Computed values

LaAgAs (space group P6̄m2) / GGA-PBEsol / volume 23.1 Å³/atom
Y₂Rh₃Si (space group R3̄m) / HSE12s / volume 17.0 Å³/atom
barium aluminum tantalate (space group Fm3̄m) / HSE / volume 12.6 Å³/atom
NbTi₃Sb₂P₂ (space group P3m1), uniaxial strain ∥ [0001]: -1.5% / GGA-PBEsol / volume 17.6 Å³/atom
BaMgAu₂Zn (space group I4̄m2) / r²SCAN / volume 23.9 Å³/atom
KGaAsH (space group P3m1) / GGA-PBEsol / volume 20.8 Å³/atom
WRu3AlGa (space group I4/mmm) / r²SCAN / volume 13.9 Å³/atom
MgZnSSe (space group Pmm2), +2% biaxial strain in the (001) plane / HSE12 / volume 23.1 Å³/atom
ZrTaZn (space group Imma) / PET-OMAD-S (machine-learned potential) / volume 18.0 Å³/atom
PdNi2Ga (space group P4/mmm), -0.8% biaxial strain in the (110) plane / HSEsol / volume 12.3 Å³/atom
MnRu2Al (space group R-3m) / HSE / volume 13.3 Å³/atom
Mg₂ZnCd₃Se₆ (space group P1) / GGA-PBEsol / volume 26.4 Å³/atom